First-principles data

Crystal & Functional & Remark & ε(0) \\
\hline
non-crystalline Al0.77B0.15Na0.08O1.42 & r2SCAN & a learned potential made the glass & 7.181 \\